Simulation summary

[PBE0-D3(BJ)] gaseous Sc(OEt)3: distance from the central Sc to the ligand O atom = 1.873 Å, IAO partial charge of the central Sc atom = 1.42 e, net Bader charge on the Sc center = 2.10 e
[ωB97X-D3(BJ)] gas-phase formation of Sc(CH3O)Br2 and HBr from ScBr3 and CH3OH by protonolysis: r(Sc–O) for the bond formed in the first product = 1.81 Å, Sc–O Mayer bond order in the first product (new bond) = 1.05, Hirshfeld atomic charge of scandium in product 1 = 0.68 e, newly formed H–Br bond distance in product 2 = 1.42 Å, MBO of the newly formed H–Br bond in product 2 = 0.99
[PBE0-D3(BJ)] gaseous Sc(acac)3, acac: acetylacetonate: central Sc to ligand O bond distance = 2.087 Å, IAO partial charge of the central Sc atom = 1.48 e, q_Bader of the central Sc = 2.22 e